Calculated properties

We ran r2SCAN+D4 on Sb3AsTe6 (R3m) and found that its shear elastic modulus is 19 GPa and its elastic modulus (E) is 48 GPa.
We ran r²SCAN on MoGeSi (P4/nmm) and found that its shear elastic modulus is 171 GPa and its elastic modulus (E) is 396 GPa.
We ran r2SCAN+rVV10 on Ca4MnSe5 (I-4) and found that its shear elastic modulus is 6 GPa and its elastic modulus (E) is 17 GPa.
When K2LiBO3 (C2) is calculated with r²SCAN, the shear elastic modulus is 20 GPa and the elastic modulus (E) is 53 GPa.
We ran r²SCAN on MnFe3Al4 (I4/mmm) and found that its shear elastic modulus is 57 GPa and its elastic modulus (E) is 147 GPa.
When Tl2Hg5Te8 (I-4m2) is calculated with r2SCAN+rVV10, the shear elastic modulus is 12 GPa and the elastic modulus (E) is 32 GPa.
We ran r²SCAN on SrGeSe2 (P21/c) and found that its shear elastic modulus is 10 GPa and its elastic modulus (E) is 25 GPa.
We ran r²SCAN on Ca2InSbO6 (P21/c) and found that its shear elastic modulus is 80 GPa and its elastic modulus (E) is 204 GPa.
We ran r²SCAN on Ba3NiO4 (R-3c) and found that its shear elastic modulus is 36 GPa and its elastic modulus (E) is 94 GPa.
We ran r²SCAN on Ca2In5Bi (P4/mmm) and found that its shear elastic modulus is 16 GPa and its elastic modulus (E) is 43 GPa.
We ran r2SCAN+rVV10 on BiSc4Te3 (I4/mmm) and found that its shear elastic modulus is 36 GPa and its elastic modulus (E) is 92 GPa.
When SrIrAs (P213) is calculated with r2SCAN+rVV10, the shear elastic modulus is 26 GPa and the elastic modulus (E) is 71 GPa.
We ran r2SCAN+U on alpha-quartz-type FePO4 and found that its shear elastic modulus is 18 GPa and its elastic modulus (E) is 44 GPa.
When Zr4GeTe5 (C2/m) is calculated with r2SCAN+rVV10, the shear elastic modulus is 38 GPa and the elastic modulus (E) is 93 GPa.
We ran r²SCAN on Na2Mg2O3 (P21/c) and found that its shear elastic modulus is 41 GPa and its elastic modulus (E) is 105 GPa.
We ran r2SCAN+D4 on Ta3Te2 (I4/mmm) and found that its shear elastic modulus is 30 GPa and its elastic modulus (E) is 78 GPa.